Task: estimate the HSE06 hybrid DFT result for InMoO₄ (0001) (No. 164) (outermost layer half a layer of In, subsurface O, from the bulk band edges).
Answer: CBM depth below vacuum 3.45 eV

Task: estimate the r2SCAN meta-GGA result for SrSiTeO₆ (112̄0) (No. 149) (outermost layer O, subsurface O and O).
Answer: displacement of surface oxygen atoms away from the middle of the slab 0.10 angstrom

Task: estimate the r2SCAN meta-GGA result for AuBe5-type LuCu₅ (110) (outermost layer 2 Cu, subsurface LuCu₃).
Answer: workfunction 4.30 eV

Q: What does r2SCAN meta-GGA give for interstitial Ca (Caᵢ) diffusion in GaN (gallium mononitride) (wurtzite, doubly positive) (remark: this method missed its lab check)?
A: The E_m in the (0 0 1) plane is 1.31 eV.